Computed values

At the LAK on r2SCAN geometries level, an O atom (bonded to 3 Ga; 3.05 Å from the defect) at an O vacancy (charge 0; the missing O was bonded to 3 Ga; nearest metals Ga at 1.4 Å, Ga at 1.5 Å, Ga at 2.8 Å, Ga at 3.2 Å and Ga at 3.3 Å) in amorphous Ga2O3 (remark: such values missed their lab check; a learned potential made the glass) shows a quadrupole coupling C_Q of ¹⁷O of 5.72 MHz.
According to HSE06, a pair made of Be on the Si site and the H interstitial in 4H-SiC (space group P6_3mc) (most stable geometry for each charge state) (remark: not checked against measurements) has a lowest principal value of the elastic dipole (positive if it expands the crystal) (charge 0) of -2.7 eV, a middle principal value of the elastic dipole (positive if it expands the crystal) (charge 0) of 3.6 eV and a highest principal value of the elastic dipole (positive if it expands the crystal) (charge 0) of 11.9 eV.
At the DD-PBE0 on HSE06 geometries level, a pair made of S on the O site and the H interstitial in monoclinic HfO2 (space group P2_1/c) (charge 0, spin 1/2, on the O site with 3 Hf at a mean 2.08 Å, about C1 symmetry, nucleus: Hf with 1 H at 1.98 Å, 6 O at 2.05 to 2.39 Å and 1 S at 2.39 Å, 1.98 Å from the atom with the most spin) (remark: this charge is never the stable one) shows a net spin on the atom (in its Voronoi cell) of 0.106 electrons.
At the r2SCAN+rVV10 level, polar orthorhombic (Pca21) Hf0.75Zr0.25O2 with Ge on 6.25% of the cation sites (fully relaxed, one Hf23Zr7Ge2O64 SQS, uniform switching through the tetragonal P4_2/nmc structure) shows a mean travel of the anions relative to the cations of 0.485 Å and an effective charge of an anion over its travel of -1.92 e.
At the r²SCAN level, a free-standing 0.47 nm diameter [100] nanowire of Ni2Si (space group Pnma) (8 atoms per repeat, as Ni5Si3, 300 K, current along the wire) (remark: not checked against measurements; magnetic here, unlike the bulk, perhaps spuriously; functionals differ widely on its moments) shows a ballistic conductance of 1.25 G₀, a ballistic conductance per cross-sectional area of 0.563 ×10¹⁵ S/m², a ratio to the bulk's ballistic conductance per area of 0.827, a ratio to the bulk's conductivity (at the same constant relaxation time) of 0.866 and a share of the ballistic conductance in the majority spin channel of 42 %.
According to r2SCAN+rVV10, initially bare anatase TiO2(001), after replacing 10.9 O per nm² by S (1.28 nm² cell) (remark: a rebuilt layer, which a real surface needn't reach; from a provisional projection; the starting surface has a lower form) has a mean ICOHP of the intact back bonds to O before the modification (surface Ti bonded to 2 S of the added atoms) of -4.20 eV and a mean ICOHP of the intact back bonds to O after the modification (surface Ti bonded to 2 S of the added atoms) of -4.29 eV.
At the B3LYP-D4/C-PCM level, INT2 for Si–O cleavage by H3PO4 in the SiO2 cluster model Si(OSiH3)(OH)2-OSiH3 in aqueous solution (4 further explicit waters, etchant at 1 mol/L, associative path; at this point: adduct) shows a Si-O distance (bond to the leaving group) of 1.966 Å.
At the HSE06 level, a pair made of Ga on the Mg site and Sc on the Mg site in rocksalt MgO (charge -1, spin 1/2, about C2v symmetry, nucleus: Ga with 6 O at 2.19 to 2.44 Å, part of the defect, 2.71 Å from the atom with the most spin) (remark: the isotropic part lacks core polarization) shows a principal ⁶⁹Ga hyperfine value (smallest in size) of -560 MHz, a principal ⁶⁹Ga hyperfine value (middle in size) of -578 MHz and a principal ⁶⁹Ga hyperfine value (largest in size) of -597 MHz.
At the r2SCAN+rVV10 level, a shorted capacitor of polar (Pca21) HfO2 (001) between Zr(0001) electrodes (8 cation planes thick, hcp Zr strained to fit the film, abrupt single-domain model, polarization counted from cubic fluorite, planes counted from the interface that the polarization points away from) (remark: not checked against measurements; the electrode is strained by up to 7.1%; an electrode reconstructed) shows a mean cation Bader charge in cation plane 1 of 2.18 e, a mean cation Bader charge in cation plane 2 of 2.65 e, a mean cation Bader charge in cation plane 3 of 2.66 e, a mean cation Bader charge in cation plane 4 of 2.66 e, a mean cation Bader charge in cation plane 5 of 2.66 e and a mean cation Bader charge in cation plane 6 of 2.66 e.
According to r²SCAN, Ga diffusing interstitially in Ta2N (space group P-31m) has a Bader charge of Ga (in the lowest state) of -1.17 e, a magnetic moment of Ga (in the lowest state) of 0 μB, a relaxation volume (in the lowest state) of 18.3 Å³, a shortest Ga-Ta distance (in the lowest state) of 2.36 Å and a shortest Ga-N distance (in the lowest state) of 2.68 Å.
According to r2SCAN+rVV10, a free-standing (-111) film of 3 cation layers cut from monoclinic (P21/c) Hf0.5Zr0.5O2 (Hf and Zr in alternate planes, with 4 × (O replaced by 2 F) on each face per 44 Å² cell) (remark: not checked against measurements) has a mean bond length of O bound to 3 cations (at the face with the lower vacuum level) of 2.06 Å, a mean Bader charge of O bound to 3 cations (at the face with the lower vacuum level) of -1.26 e, a mean bond length of O bound to 4 cations (at the face with the lower vacuum level) of 2.20 Å and a mean Bader charge of O bound to 4 cations (at the face with the lower vacuum level) of -1.33 e.
At the DD-RSH-CAM level, Si on the Sb site in ordered Ga0.5Al0.5Sb (space group P-4m2) (ordered phase of the alloy) (remark: this method missed its lab check) shows a highest stable charge of 0.00 e and a lowest stable charge of -1 e.
At the r2SCAN+rVV10 level, H2O2/Cu2O(111), clean surface (not dissociated, surface concentration 0.81E14 cm-2) (remark: at best metastable, as a reacted form is lower in r2SCAN+rVV10) shows a net Bader charge on the adsorbate of 0.00 e and a vacuum level shift on adsorption of 0.03 eV.
At the HSE06 level, Hg on the Si site in β-Si3N4 (charge -1, spin 1/2, about Cs symmetry, nucleus: N with 2 Si at 1.66 Å and 1 Hg at 2.07 Å, 3.19 Å from the atom with the most spin) shows a net p spin on the atom (in its PAW sphere) of 0.069 electrons.
According to optB88-vdW on rev-vdW-DF2 geometries, an ordered monolayer of the thiol C6H6S (R-SH → RS* + ½ H2, R = phenyl) on pristine Re(0001) (remark: not checked against measurements; a small difference, which magnifies errors; at one density or more, a ring has leant over, and binds through its carbons) has a reaction energy per added molecule (on going from 3.81 to 4.36 per nm², negative if favourable) of -1.3 eV.
According to r2SCAN-D4/SMD//B3LYP-D4 with 12 explicit outer waters, the aqueous equilibrium [ScCl(H2O)5]²⁺ + Cl⁻ ⇌ [ScCl2(H2O)5]⁺ (remark: the same calculation in ωB97M-V/SMD missed its lab check; the method's mean absolute error on like measurements is 2.9 log units) has a log10 of the binding constant at 25 °C of -1.3.
At the r2SCAN with half a core hole level, an O atom (neighbours Zn at 1.95 Å (which has 4 O), Zn at 1.96 Å (5 O), In at 2.21 Å (6 O), In at 2.28 Å (6 O)) in low-density amorphous structure of InGaZnO4 at 5.53 grams per cubic centimetre (defect-free quenched configuration #8, spectral broadening 1 eV, measured ZnO peak used as the energy calibration standard) (remark: such values missed their lab check; a learned potential made the glass) shows an onset of the O K-edge absorption (where the cross-section reaches 0.25 Mb) of 531.84 eV, a centroid of the O K-edge absorption (over 528 to 548 eV) of 538.76 eV, a peak energy of the O K-edge absorption (1st of 2 peaks) of 534.4 eV and a peak energy of the O K-edge absorption (2nd of 2 peaks) of 538.8 eV.
At the RPBE//rev-vdW-DF2 level, the HCOOH* → HCOO* + H* step on the (0001) facet of Ru precovered with 1.3 DMBD per nm² (1.59 nm² cell, dmbd: 2,3-dimethylbutadiene) shows an activation barrier from the adsorbed reactant of 0.32 eV and a reverse activation barrier from the separately adsorbed products of 1.19 eV.
According to r2SCAN ΔSCF, a Zn atom (with a share of the trapped electrons; neighbours O at 2.00, 2.06 and 2.16 Å; nearest metal Zn at 2.53 Å; 6.23 Å from the defect) at interstitial H (charge -1; as a hydroxyl; nearest metals Ga at 2.5 Å, In at 2.7 Å, In at 3.0 Å, Ga at 3.1 Å and Zn at 3.1 Å) in amorphous oxide with a metal composition of In:Ga:Zn = 1:2:1 (remark: not checked against measurements; a learned potential made the glass; it may ionize in a larger cell; metals trap two of the electrons, and in HSE06 such forms are almost never as stable as charge +1; without the cell's charged background, about 0.2 eV higher per unit of positive charge) has a core-level Zn 2p binding-energy shift (relative to its element's mean in the defect-free film) of -0.44 eV.
According to r²SCAN, Pt on the Ga site in zincblende GaP (space group F-43m) (charge -3, atom: P with 1 Pt at 2.30 Å and 3 Ga at 2.30 to 2.31 Å, 2.3 Å from the defect) has a Bader charge of P (ground state) of -0.54 e and a change in the Bader charge of P (from the perfect crystal) of 0.26 e.
At the RPBE level, the Σ3 (111)[1-10] symmetric tilt CSL boundary in CsCl-type RhAl with Rh substituted by W (area per solute atom of 0.61 nm²) (remark: not checked against measurements; the fracture surfaces are metastable) shows a Rice-Wang change in the work of separation per solute atom (negative if embrittling) (solute left where the cleavage finds it) of 1.18 eV.
At the rev-vdW-DF2 level, Al(N(CH3)2)2(EtCp) adsorbed on Al-terminated Ni2Al3(10-11) (remark: an adsorbate's ring lies on the surface, and has nearly left its metal) shows a zero-point energy change on adsorption of 0.02 eV, a work function change on adsorption (one adsorbate per 1.93 nm²) of -0.74 eV and a highest harmonic wavenumber of the adsorbate of 3063 cm-1.
At the optB88-vdW//rev-vdW-DF2 level, the decomposition of MoO2Br2* to MoO2Br* + Br* over silicon-terminated tetragonal MoSi2(112) with preadsorbed iodine (5.6 atoms/nm²) (surface cell area 1.24 nm²) (remark: the same calculation in rev-vdW-DF2 missed its lab check on clean surfaces' barriers; the surface itself rearranges; the layer rearranges into a higher form than its reference, and a lower one may exist; the search may have missed a lower arrangement of the layer) shows an activation barrier from the adsorbed reactant of 1.23 eV, an energy of the transition state relative to the gas-phase reactant of -1.25 eV and an energy of the transition state less that on the clean surface, both relative to the gas of 1.70 eV.
At the r2SCAN + T-matrix level, N on Sb's site in zinc-blende GaSb (space group F-43m) (neutral) (remark: not checked against measurements) shows a lowest resonant phonon-scattering frequency (sharp or broad, from the scattering phase shifts) of 2.6 THz.